DFT results

According to r2SCAN+rVV10, ordered WSe₁.₅S₀.₅ (P6̄m2, No. 187) (300 K) has a κ-weighted median phonon group velocity for transport along the least conductive direction of 1.3 km/s and a κ-weighted median phonon lifetime for transport along the least conductive direction of 140 ps.

At the r²SCAN level, ScGe2 (Cmcm) (at 600 K) shows a median vg (heat carriers, highest-κ direction) of 2.2 km/s and a median relaxation time τ of the heat carriers in the direction of maximum thermal conductivity of 4.3 ps.